r2SCAN meta-GGA gives HfCo4Al8 in I4/mmm a C11 of 335 GPa, a C12 of 81.5 GPa, a C13 of 65.7 GPa, a C33 of 324 GPa, a C44 of 81.8 GPa and a C66 of 101 GPa.
r2SCAN+U predicts that FeSiO3 in Pbca has a C11 of 154 GPa, a C12 of 62.8 GPa, a C13 of 39.3 GPa, a C22 of 195 GPa, a C23 of 84.8 GPa and a C33 of 139 GPa.
r2SCAN meta-GGA gives AlAu6Ag5 in Cmmm, #65 a C11 of 147 GPa, a C12 of 111 GPa, a C13 of 126 GPa, a C22 of 147 GPa, a C23 of 122 GPa and a C33 of 148 GPa.
r2SCAN meta-GGA gives NbPd4 in I4/m a C16 of -26.5 GPa.
r2SCAN meta-GGA predicts that Ag2GeF6 (silver hexafluorogermanate) in P21/c, #14 has a C11 of 19.3 GPa, a C12 of 11.0 GPa, a C13 of 12.1 GPa, a C22 of 12.5 GPa, a C23 of 8.1 GPa and a C33 of 20.5 GPa.
r2SCAN+U predicts that TiFe2Ba3O8 in Ama2, #40 has a C44 of 75.3 GPa, a C55 of 48.7 GPa and a C66 of 42.7 GPa.
r2SCAN+rVV10 gives CoPt3O8 in R-3m a C11 of 376 GPa, a C12 of 105 GPa, a C13 of 33.0 GPa, a C33 of 56.3 GPa, a C44 of 15.6 GPa and a C14 of 3.5 GPa.
r2SCAN meta-GGA gives TiSrN2 in P4/nmm, #129 a C11 of 196 GPa, a C12 of 162 GPa, a C13 of 71.8 GPa, a C33 of 194 GPa, a C44 of 58.0 GPa and a C66 of 135 GPa.
r2SCAN+U gives Co2Ca3O6 in C2/c, #15 a C46 of -2.7 GPa.
r2SCAN meta-GGA gives Zr3HfS6 in C2/m, #12 a C44 of 61.1 GPa, a C55 of 63.5 GPa, a C66 of 53.7 GPa, a C15 of -26.0 GPa, a C25 of 21.6 GPa and a C35 of -4.4 GPa.
r2SCAN meta-GGA predicts that V2Ti2C3 in C2/m, #12 has a C11 of 403 GPa, a C12 of 126 GPa, a C13 of 129 GPa, a C22 of 439 GPa, a C23 of 109 GPa and a C33 of 401 GPa.
r2SCAN+rVV10 gives AgTe3 in Im-3m, #229 a C11 of 125 GPa, a C12 of 27.4 GPa and a C44 of 13.8 GPa.
r2SCAN+rVV10 predicts that PtY4Te2S in P2/m, #10 has a C46 of 16.0 GPa.
r2SCAN meta-GGA predicts that Ti2Hf2N3 in C2/m, #12 has a C11 of 385 GPa, a C12 of 160 GPa, a C13 of 169 GPa, a C22 of 440 GPa, a C23 of 95.1 GPa and a C33 of 412 GPa.
r2SCAN meta-GGA predicts that Sc6As5S in C2/m, #12 has a C46 of 16.1 GPa.
r2SCAN meta-GGA gives Ba(IO3)2 (barium iodate) in C2/c, #15 a C44 of 19.6 GPa, a C55 of 16.2 GPa, a C66 of 23.0 GPa, a C15 of 4.5 GPa, a C25 of -4.8 GPa and a C35 of 9.5 GPa.
r2SCAN+rVV10 predicts that CuLaCaTe2Se in Cmcm, #63 has a C11 of 91.1 GPa, a C12 of 33.9 GPa, a C13 of 24.0 GPa, a C22 of 75.6 GPa, a C23 of 34.8 GPa and a C33 of 80.1 GPa.
r2SCAN+U gives Cr2FeKO8 in C2/m, #12 a C11 of 46.7 GPa, a C12 of 25.6 GPa, a C13 of 9.2 GPa, a C22 of 130 GPa, a C23 of 26.9 GPa and a C33 of 45.9 GPa.
r2SCAN+rVV10 predicts that Bi2Y4PTe in P2/m, #10 has a C11 of 123 GPa, a C12 of 34.7 GPa, a C13 of 49.6 GPa, a C22 of 124 GPa, a C23 of 49.8 GPa and a C33 of 110 GPa.
r2SCAN+rVV10 gives KHg2(SO3)Cl3 in Cmc21 a C44 of 14.2 GPa, a C55 of 3.8 GPa and a C66 of 7.8 GPa.
r2SCAN meta-GGA gives Ga8Ir3Tm3 in Immm, #71 a C11 of 199 GPa, a C12 of 76.7 GPa, a C13 of 76.2 GPa, a C22 of 167 GPa, a C23 of 82.9 GPa and a C33 of 189 GPa.
r2SCAN meta-GGA gives Ru2SiB2 in I4/mmm, #139 a C11 of 531 GPa, a C12 of 150 GPa, a C13 of 173 GPa, a C33 of 674 GPa, a C44 of 188 GPa and a C66 of 114 GPa.
r2SCAN+rVV10 predicts that C11H14ClNO2 in P21, #4 has a C11 of 19.0 GPa, a C12 of 6.5 GPa, a C13 of 10.1 GPa, a C22 of 27.0 GPa, a C23 of 7.9 GPa and a C33 of 16.8 GPa.
r2SCAN meta-GGA gives Zr6GeAs3P2 in C2/m, #12 a C11 of 286 GPa, a C12 of 43.5 GPa, a C13 of 52.9 GPa, a C22 of 219 GPa, a C23 of 120 GPa and a C33 of 213 GPa.
r2SCAN+rVV10 gives Ga2SiTe in I-42d, #122 a C11 of 92.3 GPa, a C12 of 43.1 GPa, a C13 of 42.1 GPa, a C33 of 96.0 GPa, a C44 of 44.9 GPa and a C66 of 44.8 GPa.
r2SCAN meta-GGA predicts that Ba2Ta6O15(SeO3)2 in C2/m has a C44 of 35.6 GPa, a C55 of 64.1 GPa, a C66 of 72.5 GPa, a C15 of -10.0 GPa, a C25 of 8.2 GPa and a C35 of 2.9 GPa.
r2SCAN meta-GGA predicts that AlZnY in P-6m2, #187 has a C11 of 175 GPa, a C12 of 34.0 GPa, a C13 of 48.7 GPa, a C33 of 96.2 GPa and a C44 of 70.7 GPa.
r2SCAN meta-GGA predicts that Sr2Nb2O7 (strontium pyroniobate) in C2/m, #12 has a C46 of 13.9 GPa.
r2SCAN+U gives TiAlO3 in P1, #1 a C24 of 7.3 GPa, a C25 of -34.6 GPa, a C26 of -11.0 GPa, a C34 of 0.6 GPa, a C35 of 1.0 GPa and a C36 of -5.1 GPa.
r2SCAN meta-GGA predicts that Mg5Ag3 in I4/mmm has a C11 of 120 GPa, a C12 of 10.9 GPa, a C13 of 52.5 GPa, a C33 of 69.3 GPa, a C44 of 55.5 GPa and a C66 of 14.1 GPa.
r2SCAN meta-GGA predicts that Al3CuZr2 in R-3m, #166 has a C11 of 242 GPa, a C12 of 57.1 GPa, a C13 of 68.0 GPa, a C33 of 251 GPa, a C44 of 79.3 GPa and a C14 of -8.2 GPa.
r2SCAN meta-GGA predicts that Ag3Mg2Sc3 in Immm, #71 has a C11 of 99.5 GPa, a C12 of 54.6 GPa, a C13 of 62.3 GPa, a C22 of 132 GPa, a C23 of 25.1 GPa and a C33 of 112 GPa.